Calculated properties

Calculations on a C atom (in C5H8O2; bonded to H and 2 C) of reacted acetylacetone (enol) (turned into C6H11O2 (with CH3 from the slab, on Si)) on α-cristobalite SiO₂(101) surface with 2.4 OSi(CH3)3 and 2.4 OH groups per nm² (coverage 0.61 per nm²) with PBEsol ΔSCF on r2SCAN+rVV10 geometries (remark: not checked against measurements; one of several forms of this termination; other products may be lower) yield a C 1s core-electron binding energy shift (ΔCEBE) from the C whose bonded neighbours are H and 2 C in gas-phase H(acac) of -1.78 eV.
Calculations on a C atom (bonded to 3 H and Si; one of 3 alike) of intact adsorbed SiMe3(NMe2) on amorphous HfO₂ with a surface fluorine density of 6.7 nm⁻² (coverage 0.84 per nm²) with r2SCAN ΔSCF on r2SCAN+rVV10 geometries (remark: not checked against measurements; one small patch, and a learned potential made the glass; the surface is metastable, as it has a lower form) yield a C 1s BE shift referenced to C attached to 3 H and one Si in TMSDMA vapor of 0.55 eV, a C 1s core-level shift in the initial-state approximation, referenced to C bonded to 3 H and Si in gaseous Me3SiNMe2 of 1.37 eV and a core-hole screening contribution to the C 1s BE shift with respect to C bonded to 3 H and one Si in the free Me3SiNMe2 molecule of -0.82 eV.
With RPBE ΔSCF on r2SCAN+rVV10 geometries, we obtain for a C atom (in C6H17N3Si; bonded to 2 H and N, and to 3 W of the surface) of reacted SiH(NMe2)3 (split into C6H18N3Si (on W) and H (on W)) on W(110) (clean surface) (coverage 0.88 per nm²) (remark: not checked against measurements; other products may be lower) a C 1s core-electron binding energy shift (ΔCEBE) from C attached to 3 H and one N in gaseous (Me2N)3SiH, with the substrate's pre-adsorption work function φ added of -0.92 eV.
With r2SCAN ΔSCF on r2SCAN+rVV10 geometries, we obtain for a C atom (in C2H3; bonded to H and C, and to 3 Ru of the surface) of reacted C2H2 (turned into C2H3 (with H from the slab, on Ru)) on Ru(0001), with a full layer of H in fcc hollows (coverage 0.99 per nm²) (remark: not checked against measurements; other products may be lower) a ΔE_B(C 1s) relative to C₂H₂(g) (C bound to H and C) after adding Φ of the adsorbate-free surface of -2.44 eV, an initial-state part of the C 1s shift (relative to C bonded to H and C in gaseous C2H2, after adding the adsorbate-free surface's work function) of 1.93 eV and a final-state (screening) part of the C 1s shift (relative to C bonded to H and C in gaseous C2H2, after adding the adsorbate-free surface's work function) of -4.37 eV.
With r2SCAN ΔSCF on r2SCAN+rVV10 geometries, we obtain for a C atom (in C3H6O2; bonded to 2 O and C, and to Si of the surface) of reacted EtCOOH (inserted into a surface Si-Si bond) on Si(100)-(2×1) with two Cl atoms per dimer, one at each end (coverage 0.85 per nm²) (remark: not checked against measurements; other products may be lower) a core-level C 1s binding-energy shift (relative to C bonded to 2 O and C in gaseous EtCOOH) of -2.55 eV, an initial-state part of the C 1s shift (relative to C bonded to 2 O and C in gaseous EtCOOH) of 0.45 eV and a final-state (screening) part of the C 1s shift (relative to C bonded to 2 O and C in gaseous EtCOOH) of -3.00 eV.
With RPBE ΔSCF on r2SCAN+rVV10 geometries, we obtain for a C atom (in C4H10AlO; bonded to 3 H and Al) of reacted AlMe2(OiPr) (split into C4H10AlO (on Ir and O) and CH3 (on O)) on Ir(111), with a quarter layer of O in fcc hollows (2×2) (coverage 0.98 per nm²) (remark: not checked against measurements; other products may be lower) a binding-energy shift of the C 1s photoelectron peak, vacuum-referenced by adding the adsorbate-free surface's work function, relative to C attached to 3 H and one Al in gas-phase Me2AlOiPr of -0.93 eV.
With r2SCAN ΔSCF on HSE06 geometries, we obtain for a C atom (bonded to 3 Si at 1.78 to 1.79 Å; 0.0 Å from the defect's centre; 0.8 Å into the 4H-SiC from the interface at the C face (000-1) of 4H-SiC) at a C dangling bond (backed by three Si) (charge -1; 0.8 Å into the 4H-SiC from the interface at the C face (000-1) of 4H-SiC) in a stack of SiO2 on the polar faces of 4H-SiC (model 2) (remark: atoms' shifts narrowly missed their lab check; one small model of the interface) a ΔE_B(C 1s) relative to the mean E_B inside the 4H-SiC without the defect of -2.18 eV.
Calculations on a C atom (bonded to O and Mo, and to 2 Ru of the surface) of intact adsorbed Mo(CO)6 on bare (110) face of RuAl (coverage 1.00 per nm²) with PBEsol ΔSCF on r2SCAN+rVV10 geometries (remark: not checked against measurements; at best metastable, as a reacted form is lower) yield a C 1s core-level shift (work function of the adsorbate-free surface added) with respect to C bound to O and Mo in gaseous molybdenum hexacarbonyl of -2.98 eV.
Calculations on a C atom (in C2H6AlO3; bonded to 3 H and O) of the adsorbed product of the step O-AlMe2* + O3 → O-AlMe(OOOMe)* (earlier: AlMe3 monomer binds at O-H and loses Me as CH4) on hydroxylated α-Al₂O₃(0001) (15.3 bridging OH/nm²) (coverage 0.73 per nm²) with r2SCAN ΔSCF on r2SCAN+rVV10 geometries (remark: not checked against measurements; the product may have lower forms) yield a C 1s core-level shift with respect to C bound to 3 H and Al in gaseous TMA of 1.28 eV, an initial-state contribution to the C 1s core-level shift relative to C bonded to 3 H and Al in gas-phase AlMe3 of 1.70 eV and a final-state (screening) part of the C 1s shift (relative to C bonded to 3 H and Al in gaseous AlMe3) of -0.42 eV.
Calculations on a C atom (in C5HF6O2, which has no bond to the surface; bonded to H and 2 C) of reacted hexafluoroacetylacetone (enol) (split into C5HF6O2 (with no bond to the surface) and H (on N)) on a-Si₃N₄ with 4.3 NH₂/nm² and 4.3 NH/nm² (coverage 0.86 per nm²) with r2SCAN ΔSCF on r2SCAN+rVV10 geometries (remark: not checked against measurements; one small patch, and a learned potential made the glass; the surface is metastable, as it has a lower form; other products may be lower) yield a shift in carbon 1s binding energy from that of carbon bonded to hydrogen and 2 carbon atoms in hexafluoroacetylacetone vapour of -3.38 eV, an initial-state part of the C 1s shift (relative to C bonded to H and 2 C in gaseous Hhfac) of -2.21 eV and a final-state (screening) part of the C 1s shift (relative to C bonded to H and 2 C in gaseous Hhfac) of -1.17 eV.
With PBEsol ΔSCF on r2SCAN+rVV10 geometries, we obtain for a C atom (bonded to 3 H and In; C-In 2.18 Å; one of 2 alike) of intact adsorbed InMe3 on half-monolayer (2×1) phase of O in triply coordinated sites on Mo(110) (coverage 0.89 per nm²) (remark: not checked against measurements; at best metastable, as a reacted form is lower) a C 1s core-level shift relative to C bonded to 3 H and In in gas-phase InMe3, with the work function of the adsorbate-free surface added of -1.50 eV.
With PBEsol ΔSCF on r2SCAN+rVV10 geometries, we obtain for a C atom (bonded to O and Ru, and to Cu of the surface; one of 2 alike) of intact adsorbed tricarbonyl(1,3-cyclohexadiene)ruthenium on Cu(111) (clean surface) (coverage 1.14 per nm²) (remark: not checked against measurements; at best metastable, as a reacted form is lower) a core-level C 1s binding-energy shift (relative to C bonded to O and Ru in gaseous Ru(chd)(CO)3, after adding the adsorbate-free surface's work function) of -2.00 eV.